Calculated properties

wurtzite AlN (P63mc), Be on Al's site next to a vacancy of N, net spin 0 μB at charge 0 and 1 μB at charge -1
functional: HISS
remark: from an extrapolated curve; such barriers missed their lab check, and real ones can be far lower
electron capture barrier E$_b$ (classical, CCD, initial charge state q = 0): 0.00 eV

m-HfO$_2$, nearest-neighbor Ta$_{\mathrm{Hf}}$–Ba$_{\mathrm{Hf}}$ pair, net spin 1 μB at charge +2 and 0 μB at charge +1
functional: r²SCAN
remark: one charge would lose its carrier to a band; from an extrapolated curve; such barriers missed their lab check, and real ones can be far lower
electron capture barrier E$_b$ (classical, CCD, initial charge state q = +2): 1.74 eV